Formula; Case; Functional; Remark; Total spin magnetic moment (q = 0) [Bohr magnetons]; d(S–Si), shortest bond of the S atom, q = 0 [Å]; IAO partial charge on S (charge state 0) [e]; Largest local magnetic moment by Hirshfeld analysis, on C, charge state 0 [Bohr magnetons]
near-interface Si dangling bond (three Si–C back bonds) in polar-face 4H-SiC/SiO2 after S addition; 0.8 Å into the 4H-SiC from interface 1, the Si face, (0001), of 4H-SiC against SiO2; HSE06; "one site in one model; the passivant also bonds to other atoms; its rebonding leaves an atom further out short of a bond"; 1; 2.238; -0.27; 0.62